We ran DFT-HSE06 on Y$_2$WO$_6$ (010) [P2$_1$2$_1$2$_1$] (outermost layer half a layer of Y, subsurface 4 O, 3 O, YO, Y, 3 O, W$_2$O, W$_2$O, 3 O, Y, YO, 3 O, 4 O, 4 Y and 4 O, from the bulk band edges) and found that its ionization energy is 6.78 eV.
When C$_{24}$H$_{24}$Cl$_6$Cu$_2$N$_4$O$_8$ (010) [P$\bar{1}$] (outermost layer 2 N (out of N$_2$Cl), subsurface half a layer of H, C$_2$H (out of C$_3$OH), H, C, C, H (out of HCl), C, C (out of CH), 2 H (out of CH$_2$), CH, C (out of CH), CH (out of CH$_2$) and CH, from the bulk band edges) is calculated with DFT-HSE06, the electron affinity is 3.15 eV.
We ran DFT-r2SCAN on the (101) surface of Ir2ZnB2 [I4/mmm] (ending in half a plane of Zn over B) and found that its surface energy is 2.11 J/m².
When a configurationally random alloy of ZrMn$_{0.5}$Ir$_{0.5}$Ge [Pnma] is calculated with DFT-r2SCAN, the formation energy is -0.83 eV per atom.
We ran r2SCAN+U on the (010) surface of CaMn2O4 [Pbcm] (ending in half a plane of O over O) and found that its outer atoms move out from slab middle (O) is -0.40 Å.
We ran DFT-r2SCAN on TaW$_7$ (100) [Im$\bar{3}$m] (outermost layer TaW$_3$, subsurface 4 W) and found that its work function is 4.02 eV.
When the V$_{Mg}$ defect in Mg$_6$GeO$_8$ [Fm$\bar{3}$m] is calculated with r2SCAN with HSE06 band edges, the emission width at 300 K (electron capture at charge -1) is 0.76 eV.
We ran DFT-r2SCAN on BaPd$_2$O$_3$ (001) [I4$_1$/amd] (outermost layer half a layer of Pd, subsurface BaO$_3$, from the bulk band edges) and found that its electron affinity is 2.87 eV.
When the H$_{i}$ defect in orthorhombic Bi$_2$SiO$_5$ [Cmc2$_1$] is calculated with DFT-HSE06, the transition level above valence band (+1/-1) is 3.44 eV and the transition level below conduction band (+1/-1) is 0.58 eV.
We ran r2SCAN+rVV10 with HSE06 band edges on the V$_{Al}$ defect in AgAlTeSe [I2$_1$2$_1$2$_1$] and found that its transition level above valence band (-1/-2) is 1.16 eV, its transition level below conduction band (-1/-2) is 0.90 eV, its transition level above valence band (-2/-3) is 1.73 eV and its transition level below conduction band (-2/-3) is 0.34 eV.
We ran r2SCAN with HSE06 band edges on V on Nb's site in CuNbS3 [Pnma] (in the growth that favours it most) and found that its formation energy with Fermi level at valence band top (charge +2) is 1.10 eV, its formation energy with Fermi level at valence band top (charge +1) is 1.37 eV, its formation energy with Fermi level at valence band top (charge 0) is 0.60 eV and its formation energy with Fermi level at valence band top (charge -1) is 1.33 eV.
We ran DD-RSH-CAM on the P$_{Si}$ defect in Zn$_2$GeSiN$_4$ [I$\bar{4}$] and found that its transition level above valence band (+1/0) is 4.55 eV and its transition level below conduction band (+1/0) is 0.04 eV.